Computed values

| formula | case | functional | remark | result |
|---|---|---|---|---|
| a-SiO2 in the dried state (surface concentration of free OH: 1.4/nm²) with Si sites that are strained and exposed | reaction SiH3Me → SiCH5* + H* (SiH3Me = methylsilane), at a gas pressure of 10 Pa, in a 1.45 nm² simulation cell | transition-state theory on rev-vdW-DF2//r2SCAN+rVV10 | this method missed its lab check on sticking probabilities; one patch of a glass that a learned potential made; the product can fall back, so it assumes a further step that takes 1 s; the slab has a lower form; with estimated vibrations | log10 of the net rate per site in s⁻¹, ignoring competing reactions (150 °C) -0.7; log10 of the net rate per site in s⁻¹, ignoring competing reactions (250 °C) -0.7; log10 of the net rate per site in s⁻¹, ignoring competing reactions (350 °C) -2.4; log10 of the net rate per site in s⁻¹, ignoring competing reactions (450 °C) -3.8 |
| a-HfO2 with a surface OH coverage of 6.7 per nm² | reaction Hf(NMe2)4 → HfC8H24N4(H)* (in which the surface's O-H bond parts, with what it took from the surface in brackets; Hf(NMe2)4 = tetrakis(dimethylamido)hafnium) at a full inhibitor layer of trichloro(propyl)silane (bound by Si(nPr)Cl3 + H* → SiC3H7Cl2* + HCl; 2.5 per nm²), less one molecule per cell,, at a gas pressure of 10 Pa, in a 1.19 nm² simulation cell | transition-state theory on optB88-vdW//r2SCAN+rVV10 | not checked against measurements; a product has no bond to the surface, and might desorb; one patch of a glass that a learned potential made; the product can fall back, so it assumes a further step that takes 1 s; with estimated vibrations | log10 of the net rate per site in s⁻¹, ignoring competing reactions (150 °C) -6.4; log10 of the net rate per site in s⁻¹, ignoring competing reactions (250 °C) -9.1; log10 of the net rate per site in s⁻¹, ignoring competing reactions (350 °C) -11.0 |
| a-Al2O3 with a surface OH coverage of 7.2 per nm² | reaction O-[C3H9Si]* + MoO2Cl2 → O-MoOCl2(O[C3H9Si])* at a full inhibitor layer of (dimethylamino)trimethylsilane (bound by SiMe3(NMe2) + H* → SiC3H9* + C2H7N; 2.7 per nm²), less one molecule per cell,, at a gas pressure of 10 Pa, in a 1.11 nm² simulation cell | transition-state theory on HSE06-D3(BJ)//r2SCAN+rVV10 | not checked against measurements; from a constrained structure, not a true saddle; one patch of a glass that a learned potential made; the product can fall back, so it assumes a further step that takes 1 s; the slab has a lower form; with estimated vibrations | log10 of the net rate per site in s⁻¹, ignoring competing reactions (250 °C) -3.9; log10 of the net rate per site in s⁻¹, ignoring competing reactions (400 °C) -2.4; log10 of the net rate per site in s⁻¹, ignoring competing reactions (550 °C) -4.3 |
| clean ruthenium (0001) surface | reaction C5H7O2* + H2O → Hacac + OH* at a full inhibitor layer of acetylacetone (enol) (bound by Hacac → C5H7O2* + ½ H2; 2.5 per nm²), at a gas pressure of 10 Pa, in a 1.57 nm² simulation cell | transition-state theory on r2SCAN+rVV10 | this method missed its lab check on layers' densities and losses; a higher saddle may lie on the way; the loss may only thin the layer | log10 of the net rate per site in s⁻¹, ignoring competing reactions (150 °C) -6.2; log10 of the net rate per site in s⁻¹, ignoring competing reactions (250 °C) -3.4; log10 of the net rate per site in s⁻¹, ignoring competing reactions (350 °C) -1.5; log10 of the net rate per site in s⁻¹, ignoring competing reactions (450 °C) -0.6 |
| a-Si3N4 with 4.3 NH2/nm² and 4.3 NH/nm² | reaction N-H* + MoCp2H2 → N-MoH(C5H5)2* + H2 (MoCp2H2 = bis(cyclopentadienyl)dihydridomolybdenum) at a full inhibitor layer of acetylacetone (enol) (bound by Hacac + NH2* → C5H7O2* + NH3; 3.4 per nm²), at a gas pressure of 10 Pa, in a 1.16 nm² simulation cell | transition-state theory on optB88-vdW//r2SCAN+rVV10 | not checked against measurements; from a constrained structure, not a true saddle; its edge-sharing tetrahedra may be unusually reactive; its electronic state is in doubt; one patch of a glass that a learned potential made; the final products' energy is unknown; the slab has a lower form; with estimated vibrations | log10 of the net rate per site in s⁻¹, ignoring competing reactions (150 °C) -68.7; log10 of the net rate per site in s⁻¹, ignoring competing reactions (250 °C) -55.9; log10 of the net rate per site in s⁻¹, ignoring competing reactions (350 °C) -47.2 |
| clean tungsten (110) surface | reaction Hf(NEtMe)4 → C12H31HfN4* + H* (by C-H scission; Hf(NEtMe)4 = tetrakis(ethylmethylamido)hafnium) at a full inhibitor layer of acetic acid (bound by AcOH → C2H3O2* + ½ H2; 7.4 per nm²), less one molecule per cell,, at a gas pressure of 10 Pa, in a 1.48 nm² simulation cell | transition-state theory on rev-vdW-DF2//r2SCAN+rVV10 | not checked against measurements; an unconfirmed saddle; assumes that the H is carried off; with estimated vibrations | log10 of the net rate per site in s⁻¹, ignoring competing reactions (150 °C) -24.6; log10 of the net rate per site in s⁻¹, ignoring competing reactions (250 °C) -21.3; log10 of the net rate per site in s⁻¹, ignoring competing reactions (350 °C) -19.0 |
| bare TiN(100) | reaction [C6H6N]* + MoOCl4 → Cl* + [C6H6N]MoOCl3 at a full inhibitor layer of aniline (bound by aniline → C6H6N* + ½ H2; 4.5 per nm²), 1.78 nm² cell, gas at 10 Pa | transition-state theory on r2SCAN+rVV10 | not checked against measurements; an unconfirmed saddle; its electronic state is in doubt; other bonds change too; the adsorbed precursor is ionized, so this holds only at about one per cell; with estimated vibrations | log10 of the net rate per site in s⁻¹, ignoring competing reactions (250 °C) 4.1; log10 of the net rate per site in s⁻¹, ignoring competing reactions (400 °C) 4.1; log10 of the net rate per site in s⁻¹, ignoring competing reactions (550 °C) 3.7 |
| Si(100)-(2×1) with H-Si-Si-H surface dimers (one H per dimer atom) | reaction Mo(PhEt)2 → Mo(PhEt)* + PhEt (with further changes of bonds; Mo(PhEt)2 = bis(ethylbenzene)molybdenum), at a gas pressure of 10 Pa, in a 1.18 nm² simulation cell | transition-state theory on rev-vdW-DF2//r2SCAN+rVV10 | this method missed its lab check on sticking probabilities; a lower path may exist; a structure isn't fully relaxed; an electron probably moves on adsorption; crowded by its periodic images; from a constrained structure, not a true saddle; other bonds change too; with estimated vibrations | log10 of the net rate per site in s⁻¹, ignoring competing reactions (150 °C) -17.5; log10 of the net rate per site in s⁻¹, ignoring competing reactions (250 °C) -14.5; log10 of the net rate per site in s⁻¹, ignoring competing reactions (350 °C) -12.4; log10 of the net rate per site in s⁻¹, ignoring competing reactions (450 °C) -10.8 |